Ca2C [Fm-3m, cubic]; PET-OMat-S (machine-learned potential); formation energy 0.30 eV per atom
Cs2BiOF5 [I4mm, tetragonal]; DFT (r2SCAN); formation energy -2.35 eV per atom
Li2PbSe3 [Imm2, orthorhombic]; DFT (PBEsol); formation energy -0.65 eV per atom
ordered WS1.5Te0.5 [Pm, monoclinic]; optB88-vdW (remark: doubtful: it includes the strain energy of another functional's geometry); formation energy -0.71 eV per atom
SrSc2Te4 [P2/m]; GAM; formation energy -0.91 eV per atom
LiSrP [P63/mmc]; hybrid DFT (HSE06); formation energy -1.08 eV per atom
orthorhombic BeSiN2 [Pna21, orthorhombic]; PBEsol+D3(BJ) (remark: doubtful: it includes the strain energy of another functional's geometry); formation energy -1.38 eV per atom
Pt2ZnGa2 [P-3m1, trigonal]; r²SCAN+D3(BJ)-ATM+SOC; formation energy -0.60 eV per atom